optB88-vdW gives orthorhombic diphosphorus trisulfide [Pnma] a computed band gap of 0.76 eV.

HSE06 predicts that rhombohedral Sc2In2O [R-3m] has a density of states within about 0.2 eV of the Fermi level of 0.347 states/eV per atom.

DSH gives 3R-tungsten disulfide [R3m] a computed smallest direct gap of 2.406 eV. Experiment gives WS2 (R3m) a smallest direct gap of 2.06 eV (3R, 77 K, A exciton transition energy, exciton binding not added).

PBEsol+DMFT gives rhombohedral niobium disulfide [R-3m] (1 GPa) a largest lasting moment of a d shell in the paramagnet of 0.145 μB, a largest instantaneous moment of a d shell of 1.675 μB and a mass enhancement of the quasiparticles of 1.115.

HSE06 predicts that In5As4Sb [R3m] (+1.5% uniaxial strain along [11-20]) has a volume of 30.0 Å³ per atom.

vdW-DF predicts that rhombohedral Na2LiRhCl6 [R3] has a volume of 25.1 Å³ per atom.

PET-OMAD-S+D3(BJ) (machine-learned potential) gives tetragonal BaAgSeF [P4/nmm] (under uniaxial strain of +1% in the [100] direction) (remark: without LO-TO splitting) a top optical phonon of 266 cm⁻¹.

HSE06 gives orthorhombic ordered Ge0.75Si0.25 [Pmma] a computed smallest direct gap of 1.145 eV.